{"compound": "carbon at an interstitial site near the interface of nitrided SiO2 with the polar basal faces of 4H-SiC", "system": "5.6 Å into the amorphous SiO2 from interface 2, the C face, (000-1), of 4H-SiC against nitrided SiO2, bonded to 2 O + 1 Si at charge +2, bonded to 1 O + 2 Si at charge -2", "method": "r²SCAN", "remark": "one site in one model; a metastable level in HSE06; includes a wider rearrangement of the stack; the same calculation in HSE06 missed its lab check", "+1/0 CTL referenced to the 4H-SiC VBM [eV]": 0.29}